r2SCAN+rVV10 shifted to the HSE06 gap gives C4H8Br2O2Zn in P2_1/c a direct absorption edge (α = 1 μm⁻¹) of 5.99 eV, a calculated absorption onset relative to the band gap of 0.08 eV, a direct absorption edge (α = 10 μm⁻¹) of 6.20 eV, a direct contribution to the absorption coefficient at 589 nm of 0.00 per μm and an ideal PCE at 0.5 μm absorber thickness (direct transitions only) of 0.0 %.
r2SCAN+rVV10 shifted to the HSE06 gap predicts that C7H10N2O2 in P-1 has a direct absorption edge (α = 1 μm⁻¹) of 4.70 eV, a calculated absorption onset relative to the band gap of 0.08 eV, a direct absorption edge (α = 10 μm⁻¹) of 4.80 eV, a direct contribution to the absorption coefficient at 589 nm of 0.00 per μm and an ideal PCE at 0.5 μm absorber thickness (direct transitions only) of 0.0 %.
r2SCAN+rVV10 shifted to the HSE06 gap gives Li3At2Cl in Imm2 a direct absorption edge (α = 1 μm⁻¹) of 4.22 eV, a calculated absorption onset relative to the band gap of 0.23 eV, a direct absorption edge (α = 10 μm⁻¹) of 5.11 eV, a direct contribution to the absorption coefficient at 589 nm of 0.00 per μm and an ideal PCE at 0.5 μm absorber thickness (direct transitions only) of 0.0 %.
r2SCAN+U shifted to the HSE06 gap predicts that La2NiGeO6 in C2/m has a direct absorption edge (α = 1 μm⁻¹) of 5.04 eV, a calculated absorption onset relative to the band gap of 0.24 eV, a direct absorption edge (α = 10 μm⁻¹) of 5.64 eV, a direct contribution to the absorption coefficient at 589 nm of 0.00 per μm and an ideal PCE at 0.5 μm absorber thickness (direct transitions only) of 0.0 %.
r2SCAN+rVV10 shifted to the HSE06 gap gives Se2O5 in P2_1/c a direct absorption edge (α = 1 μm⁻¹) of 4.68 eV, a calculated absorption onset relative to the band gap of 0.00 eV, a direct absorption edge (α = 10 μm⁻¹) of 4.83 eV, a direct contribution to the absorption coefficient at 589 nm of 0.00 per μm and an ideal PCE at 0.5 μm absorber thickness (direct transitions only) of 0.0 %.
r2SCAN shifted to the HSE06 gap predicts that LiErS2 in R-3m (remark: 4f levels left out) has a direct absorption edge (α = 1 μm⁻¹) of 4.08 eV, a calculated absorption onset relative to the band gap of 1.16 eV, a direct absorption edge (α = 10 μm⁻¹) of 4.11 eV, a direct contribution to the absorption coefficient at 589 nm of 0.00 per μm and an ideal PCE at 0.5 μm absorber thickness (direct transitions only) of 0.0 %.
r2SCAN shifted to the HSE06 gap gives SmVO4 in I4_1/amd (remark: 4f levels left out) a direct absorption edge (α = 1 μm⁻¹) of 4.83 eV, a calculated absorption onset relative to the band gap of 0.32 eV, a direct absorption edge (α = 10 μm⁻¹) of 5.24 eV, a direct contribution to the absorption coefficient at 589 nm of 0.00 per μm and an ideal PCE at 0.5 μm absorber thickness (direct transitions only) of 0.0 %.
r2SCAN+U shifted to the HSE06 gap predicts that CaMn2Cm2Ti2O12 in P1 has a direct absorption edge (α = 1 μm⁻¹) of 3.19 eV, a calculated absorption onset relative to the band gap of 0.18 eV, a direct absorption edge (α = 10 μm⁻¹) of 3.65 eV, a direct contribution to the absorption coefficient at 589 nm of 0.00 per μm and an ideal PCE at 0.5 μm absorber thickness (direct transitions only) of 2.9 %.
r2SCAN+rVV10 shifted to the HSE06 gap gives RbNaMgTe2 in I-4m2 a direct absorption edge (α = 1 μm⁻¹) of 2.84 eV, a calculated absorption onset relative to the band gap of 0.21 eV, a direct absorption edge (α = 10 μm⁻¹) of 3.70 eV, a direct contribution to the absorption coefficient at 589 nm of 0.00 per μm and an ideal PCE at 0.5 μm absorber thickness (direct transitions only) of 6.2 %.
r2SCAN shifted to the HSE06 gap predicts that BaTa2O6 in P-31m has a direct absorption edge (α = 1 μm⁻¹) of 6.22 eV, a calculated absorption onset relative to the band gap of 0.26 eV, a direct absorption edge (α = 10 μm⁻¹) of 6.34 eV, a direct contribution to the absorption coefficient at 589 nm of 0.00 per μm and an ideal PCE at 0.5 μm absorber thickness (direct transitions only) of 0.0 %.
r2SCAN shifted to the HSE06 gap predicts that PbZrO4 in I4_1/a has a direct absorption edge (α = 1 μm⁻¹) of 3.00 eV, a calculated absorption onset relative to the band gap of 0.03 eV, a direct absorption edge (α = 10 μm⁻¹) of 3.71 eV, a direct contribution to the absorption coefficient at 589 nm of 0.00 per μm and an ideal PCE at 0.5 μm absorber thickness (direct transitions only) of 4.3 %.
r2SCAN+U+rVV10 shifted to the HSE06 gap predicts that CrNp2Cl8 in C2/m has a direct absorption edge (α = 1 μm⁻¹) of 3.38 eV, a calculated absorption onset relative to the band gap of 0.57 eV, a direct absorption edge (α = 10 μm⁻¹) of 4.12 eV, a direct contribution to the absorption coefficient at 589 nm of 0.00 per μm and an ideal PCE at 0.5 μm absorber thickness (direct transitions only) of 1.6 %.